{"compound": "Ti3AlGeSi4(1 1 0) surface", "space_group": "I41/amd", "method": "r2SCAN", "specific surface energy [J/m^2]": 1.67}
{"compound": "CaNdAlO4", "space_group": "Pnma", "method": "HSE06 with spin-orbit coupling where it matters, over all directions", "remark": "without spin-orbit coupling", "conduction-band effective mass [m_e]": 0.53}
{"compound": "V4WMo3O22", "space_group": "Cc", "system": "copper in an interstitial position (Cu_{i})", "method": "r2SCAN", "ΔV_rel(Cu_i) [Å^3]": 18.4, "difference in total cell magnetic moment (with minus without one interstitial Cu atom) [μ_B]": 1.09}
{"compound": "chalcopyrite MgSiAs2", "method": "r2SCAN", "net magnetic moment μ [μB per atom]": 0.00}
{"compound": "Zr15Zn2AlSb2", "space_group": "R-3m", "method": "r2SCAN+rVV10", "theoretical density [g/cm³]": 6.99, "E_compound − E_competing phases [meV/atom]": 65, "cohesion energy [eV per atom]": 5.44, "N(EF) [per eV per atom]": 0.66}
{"compound": "NaTl7U2O10", "space_group": "P1", "method": "r2SCANh", "calculated Eg [eV]": 2.44}
{"compound": "BaSrGeSi3", "space_group": "Pnma", "method": "r2SCAN", "theoretical density [g/cm³]": 3.81, "E_compound − E_competing phases [meV/atom]": 5, "cohesion energy [eV per atom]": 4.10}
{"compound": "ScInAl2O6(01-11) surface", "space_group": "P-3m1", "method": "r2SCAN", "specific surface energy [J/m^2]": 1.46}
{"compound": "NiAu2F12", "space_group": "R-3", "method": "r2SCAN+rVV10", "volume per atom [Å³ per atom]": 12.4}
{"compound": "NiTi7V7O24(PO4)", "space_group": "P1", "method": "r2SCAN+U", "calculated Eg [eV]": 1.12}
{"compound": "TiSi5O12", "space_group": "P2", "system": "hydrogen in an interstitial position (H_{i})", "method": "r2SCAN, against HSE06's band edges", "donor ionization energy ΔED from the conduction band edge [eV]": 1.73, "deepest defect level measured from the nearest band edge [eV]": 1.73, "defect acceptor level above the valence band edge [eV]": 4.98, "E_f(H_i⁺) at the VBM referenced to H2(g) [eV]": -2.27}
{"compound": "Ag2Ga2TeS3", "space_group": "C2", "method": "HSE06", "calculated Eg [eV]": 1.92}